Compound, System, Theory, Remark, Theoretical band gap (counting any defect levels) [eV]
"layered hexagonal phase of AlN with a dysprosium cation fraction of 33.3%, constrained to stay flat", "stress-free, one quasi-random Al32Dy16N48 cell", HSE06 on r2SCAN+rVV10 geometries, this method missed its lab check; 4f levels left out, 2.4